Simulation summary

Calculations on monoclinic (P21/c) Hf0.5Zr0.5O2 with Yb on 12.5% of the cation sites and compensating vacancies on 3.12% of the O sites (stress-free, one quasi-random Hf14Zr14Yb4O62 cell) with r2SCAN+rVV10 yield an effective number of nearest neighbors of Yb of 6.5, a mean bond length of ytterbium atoms of 2.232 Å, an effective number of nearest neighbors of Hf of 6.5, a mean bond length of hafnium atoms of 2.118 Å, an effective number of nearest neighbors of Zr of 6.6 and a mean bond length of zirconium atoms of 2.137 Å.